First-principles data

| crystal | space group | functional | d_NN(Pd–Se) [Å] | d_NN(Pd–Te) [Å] |
|---|---|---|---|---|
| ordered PdTe₁.₆Se₀.₄ | Cm | r2SCAN+rVV10 | 2.57 | 2.66 |